DFT results

When CrTaO4 [No. 65] (-2% isotropic strain within the (001) plane) is calculated with DFT (r2SCAN), the largest spin moment on one atom is 2.854 μB.

When Pb2FeTeO6 [No. 225] is calculated with DFT-PBEsol, the largest spin moment on one atom is 3.661 μB.